hexagonal MnGa2Al6 (P-62m, hexagonal), +1% strain applied along the [0001] axis | r2SCAN | unit-cell edge length a 7.100 Å | cell parameter along the c axis 3.191 Å | mass per unit volume 4.247 g/cm^3 | mean nearest-neighbour distance 2.528 Å | smallest first-neighbour distance of gallium 2.662 Å | longest Ga–neighbour distance in the first coordination sphere 2.783 Å
orthorhombic Sc6CrIr5 (Immm, orthorhombic), 6 GPa | r2SCAN | unit-cell edge length a 4.513 Å | b lattice parameter 6.417 Å | cell parameter along the c axis 13.57 Å | mass per unit volume 10.84 g/cm^3 | mean nearest-neighbour distance 2.755 Å | smallest first-neighbour distance of iridium 2.744 Å
tetragonal Sr2CaPBi (P4/mmm, tetragonal) | HSE06 | unit-cell edge length a 5.752 Å | cell parameter along the c axis 5.427 Å | mass per unit volume 4.210 g/cm^3 | mean nearest-neighbour distance 3.027 Å | smallest first-neighbour distance of calcium 2.713 Å | longest Ca–neighbour distance in the first coordination sphere 2.713 Å
tetragonal barium molybdate (I41/a, tetragonal), 16 GPa | r2SCAN | unit-cell edge length a 5.401 Å | cell parameter along the c axis 11.57 Å | mass per unit volume 5.850 g/cm^3 | mean nearest-neighbour distance 1.895 Å | average nearest-neighbor distance at the 8-coordinate Ba site 2.580 Å [measured: BaMoO4 (scheelite, I41/a) at ambient pressure: density = 4.975 g/cm³; BaMoO4 (tetragonal, I41/a) at ambient pressure: a = 5.572, c = 12.8 Å (ball-milled 5 h at 500 rpm, 24 nm crystallites, powder XRD)]